{"compound": "bare GaAs(110) surface", "system": "C atom (bonded to 3 H and N; C-N 1.47 Å; one of 2 alike) of intact adsorbed Sn(NMe2)4, coverage 0.74 per nm²", "method": "r²SCAN on r²SCAN+rVV10 geometries", "remark": "partly dissociated, with a bond stretched by over 18%", "Bader effective charge of carbon in the ground state [e]": 0.30, "q_Bader(C) with the core hole (hole charge included) [e]": -0.80, "gain in QTAIM electron population of the adsorbate due to the core hole (exaggerates the charge transfer)": 0.23, "difference between the highest and lowest initial-state C 1s shifts of like atoms [eV]": 0.24}
{"compound": "alpha-quartz SiO2", "space_group": "P3_221", "system": "Hg-for-Si substitution (Hg_Si), charge +1, spin 3/2, about C1 symmetry, nucleus: Si with 4 O at 1.60 to 1.67 Å, 1.67 Å from the atom with the most spin", "method": "PBEsol on HSE06 geometries", "remark": "a lower, rearranged state exists; the ground state is unsure; the isotropic part lacks core polarization", "²⁹Si Fermi contact term [MHz]": 10.7, "²⁹Si anisotropic hyperfine parameter b (with A∥ = a + 2b) [MHz]": -0.43}